With HSE06-D3(BJ)//r2SCAN+rVV10, we obtain for the reaction O-Zr(C5H5)(OH)2* + H2O → O-Zr(OH)3* + CpH (co-reactant's ligand exchange; following O-H* + ZrCp(NMe2)3 → O-Zr(C5H5)(NMe2)2* + HNMe2 and then O-Zr(C5H5)(NMe2)2* + H2O → O-Zr(C5H5)(NMe2)(OH)* + HNMe2 and then O-Zr(C5H5)(NMe2)(OH)* + H2O → O-Zr(C5H5)(OH)2* + HNMe2; the grafted Zr is bonded to one O of the surface) on α-cristobalite SiO2(101) with 4.9 single silanols per nm² (1.63 nm² cell) (remark: not checked against measurements) a reactant adsorption energy (negative if bound) of -0.70 eV, a reaction energy from separated reactants to separated products of 0.45 eV, a reaction energy from separated reactants to separated products at the most favorable site found of 0.35 eV, a reaction energy ΔE from non-interacting reactants to adsorbed products, desorption not included of -0.10 eV and a gaseous product desorption energy of 0.55 eV.